Calculated properties

r2SCAN ΔSCF on r2SCAN+rVV10 geometries gives an O atom (in O2; bonded to O, and to N of the surface) of reacted O3 (split into O (on Si) and O2 (on N and Si)) on bare β-Si3N4(0001) (coverage 0.67 per nm²) (remark: not checked against measurements; the surface is metastable, as it has a lower form; other products may be lower) an initial-state part of the O 1s shift (relative to O bonded to O in gaseous O3) of 0.35 eV.

PBEsol ΔSCF on HSE06 geometries predicts that an O atom (bonded to 1 Si at 1.64 Å and 2 In at 2.15 to 2.23 Å; 3.2 Å from the defect's centre; 0.1 Å into the amorphous InGaZnO4 from the interface) at an O vacancy with added N (charge +3; spin moment 2 μB; 0.2 Å into the amorphous InGaZnO4 from the interface) in a stack of amorphous SiO2 on amorphous InGaZnO4 (remark: atoms' shifts narrowly missed their lab check; one small model of the interface; includes a wider rearrangement of the stack; atoms move off their sites) has an initial-state part of the O 1s shift (relative to the mean line inside the amorphous InGaZnO4 without the defect) of 0.88 eV and a final-state (screening) part of the O 1s shift (relative to the mean line inside the amorphous InGaZnO4 without the defect) of 0.52 eV.

r2SCAN ΔSCF on r2SCAN+rVV10 geometries gives a surface O atom (bonded to Zn, and to W of the adsorbate; 0.5 Å above the adsorbate-free surface's top heavy atom) beside the adsorbed product of the step O-H* + WF6 → O-WF5* + HF on hydroxylated wurtzite ZnO(0001) (5.6 bridging OH/nm²) (0.92 nm⁻² coverage) (remark: its lab check passed, but had no case like this; the slab has an unscreened polarization field; the slab's own field lowers the top's lines by roughly 0.2 eV against the substrate's; the product may have lower forms) an initial-state part of the O 1s shift (relative to the substrate's own line) of 0.25 eV.

r2SCAN ΔSCF on r2SCAN+rVV10 geometries gives an O atom (in C9H24HfN3O3; bonded to 2 O) of the adsorbed product of the step O-Hf(NEtMe)3* + O3 → O-Hf(NEtMe)2(NMeCHMe-OOOH)* (earlier: Hf(NEtMe)4 binds at O-H and loses NEtMe as HNEtMe) on (101) face of alpha-cristobalite SiO2 carrying 4.9 hydroxyls per square nanometre as single silanols (0.61 nm⁻² coverage) (remark: not checked against measurements; the product may have lower forms) an initial-state part of the O 1s shift (relative to O bonded to 2 O in gaseous O3) of -4.42 eV.